First-principles data

We ran GGA-PBEsol on the Cu adatom on the terminating Al layer of the C2/m CuAl(11-1) slab (lowest-energy (1×1) reconstruction found, cell with β = 125°) (remark: not checked against measurements; another, rearranged cut of this plane is lower; this form of the face wouldn't be stable in equilibrium) and found that its effective formation energy (stoichiometric bulk reference, 300 °C) is 0.42 eV.